DFT results

With Tersoff (force field), we obtain for GeSi3 in R3m (-2% biaxial strain parallel to (0001)) a cell volume per atom of 20.0 Å³ per atom.

With PBE+U, we obtain for Tm2GdMn6Ge6 (thulium gadolinium manganese germanide) in I4/mmm a cell volume per atom of 16.7 Å³ per atom.